Simulation summary

CaCN2 in #166 / HSE06 / formation enthalpy: -0.90 eV/atom [experimental value: formation enthalpy -83.8 kcal/mol (298 K)]